Calculated properties

r2SCAN predicts that triclinic Ga2ZnSeS3 (P1) (remark: signs depend on the cell's orientation) has a piezoelectric stress constant (e21) of 0.01 C/m2, a piezoelectric stress constant (e22) of 0.02 C/m2, a piezoelectric stress constant (e23) of 0.01 C/m2, a piezoelectric stress constant (e24) of 0.00 C/m2, a piezoelectric stress constant (e25) of -0.09 C/m2 and a piezoelectric stress constant (e26) of 0.01 C/m2.